Computed values

- Ge1 O4 Zr1 (Cmmm, #65), [100] axis strained uniaxially by +1%: DFT-PBEsol a-axis lattice constant 6.603 angstrom, b-axis lattice constant 6.683 angstrom, c lattice constant 3.046 angstrom, crystal density 5.631 g/cm³, ⟨dNN⟩ 1.950 angstrom, shortest bond length from O to its first coordination sphere 1.910 angstrom